{"formula": "SnPbSeTe", "sg": "I-4m2", "xc": "vdW-DF2", "remark": "doubtful: it includes the strain energy of another functional's geometry", "ΔH_mix relative to Pb2SeTe (P4/mmm) and Sn2SeTe (P4/mmm) [meV atom⁻¹]": -2.791}